Simulation summary

crystal; case; functional; remark; energy required to break the bond at T = 0 K [eV]
reaction MnOCl(g) → MnO(g) + Cl(g); -; ωB97M-V//ωB97X-D3(BJ); "not checked against measurements; spin-contaminated"; 3.87
the gas-phase dissociation IrF(CO) → Ir(CO) + F; -; CCSD(T)//ωB97X-D3(BJ); not checked against measurements; 4.09
gas-phase dissociation MeNO2 → CH2NO2 + H; parent molecule: nitromethane; PBE0-D3(BJ)//ωB97X-D3(BJ); not checked against measurements; 4.13
reaction SeO2Cl2(g) → SeOCl2(g) + O(g); -; PBE0-D3(BJ)//ωB97X-D3(BJ); not checked against measurements; 2.16
the gas-phase dissociation Ru(allyl)Br → Ru(allyl) + Br; -; PBE0-D3(BJ)//ωB97X-D3(BJ); not checked against measurements; 3.69
gas-phase dissociation B(OiPr) → B + OiPr; -; ωB97M-V//ωB97X-D3(BJ); not checked against measurements; 6.40
the gas-phase dissociation NClBr2 → NClBr + Br; -; r2SCAN-D4//ωB97X-D3(BJ); not checked against measurements; 0.96
gas-phase dissociation Hf(NH2)2(NMe2)2 → Hf(NH2)(NMe2)2 + NH2; -; r2SCAN-D4//ωB97X-D3(BJ); not checked against measurements; 4.36
gas-phase dissociation GaCl2(SMe) → GaCl2 + SMe; -; PBE0-D3(BJ)//ωB97X-D3(BJ); not checked against measurements; 3.19
gas-phase dissociation GaMe(nBu) → GaMe + nBu; -; CCSD(T)//ωB97X-D3(BJ); not checked against measurements; 1.23
reaction SiCl(NCO)(g) → Si(NCO)(g) + Cl(g); -; PBE0-D3(BJ)//ωB97X-D3(BJ); not checked against measurements; 4.38
the gas-phase dissociation MoI2 → MoI + I; -; B2GP-PLYP-D3(BJ)//ωB97X-D3(BJ); not checked against measurements; 2.67
the gas-phase dissociation InMe3 → InMe2 + CH3; -; PBE0-D3(BJ)//ωB97X-D3(BJ); not checked against measurements; 2.60
reaction YI2(g) → YI(g) + I(g); -; ωB97M-V//ωB97X-D3(BJ); not checked against measurements; 3.44
gas-phase dissociation guan → (CH3)2CHNC(N(CH3)2)NC(CH3)2 + H; parent molecule: the neutral radical of the N,N'-diisopropyl-2-dimethylamidoguanidinato ligand; PBE0-D3(BJ)//ωB97X-D3(BJ); not checked against measurements; 1.16
gas-phase dissociation GeMe(vinyl) → Ge(vinyl) + CH3; -; B2GP-PLYP-D3(BJ)//ωB97X-D3(BJ); not checked against measurements; 2.74
removal of CF3 from gaseous SiH2(CF3) to leave SiH2; -; ωB97M-V//ωB97X-D3(BJ); not checked against measurements; 2.56
removal of CF3 from gaseous CF3OCHF2 to leave CHF2O; parent molecule: difluoromethyl trifluoromethyl ether; ωB97M-V//ωB97X-D3(BJ); not checked against measurements; 4.47
gas-phase dissociation InCl(NEtMe) → In(NEtMe) + Cl; -; CCSD(T)//ωB97X-D3(BJ); not checked against measurements; 2.31
removal of OH from gaseous TeO2(OH) to leave TeO2; -; r2SCAN-D4//ωB97X-D3(BJ); not checked against measurements; 1.61
reaction HfCl(NH2)2(g) → Hf(NH2)2(g) + Cl(g); -; B2GP-PLYP-D3(BJ)//ωB97X-D3(BJ); "not checked against measurements; the spin-orbit correction may lower a closed shell slightly too much"; 5.21
gas-phase dissociation HfCl4(NHMe2) → HfCl3(NHMe2) + Cl; -; ωB97M-V//ωB97X-D3(BJ); not checked against measurements; 5.13
gas-phase dissociation BCl2(OEt) → BCl(OEt) + Cl; -; PBE0-D3(BJ)//ωB97X-D3(BJ); not checked against measurements; 5.07
gas-phase dissociation Sn(tBu)(NMe2) → Sn(NMe2) + tBu; -; B2GP-PLYP-D3(BJ)//ωB97X-D3(BJ); not checked against measurements; 1.93